First-principles data

Calculations on Ga4Al2P3As3 (Pm) with r2SCAN yield a shortest distance from As to its first shell of neighbours of 2.419 Å and a longest distance from As to its first shell of neighbours of 2.455 Å.
With HSE06, we obtain for CdAl4As2P2S (Pm) a shortest distance from As to its first shell of neighbours of 2.441 Å and a longest distance from As to its first shell of neighbours of 2.572 Å.
With r2SCAN, we obtain for WAs2 (C2/m) a shortest distance from As to its first shell of neighbours of 2.434 Å and a longest distance from As to its first shell of neighbours of 2.966 Å.